| Crystal | Symmetry | Theory | Remark | ΔH_f [eV/atom] |
|---|---|---|---|---|
| ordered Hf0.25Zr0.75Si2 | Amm2 | DFT-PBEsol | doubtful: it includes the strain energy of another functional's geometry | -0.73 |
| ordered Sn0.25Ge0.75Te | Pm | rev-vdW-DF2 | - | -0.11 |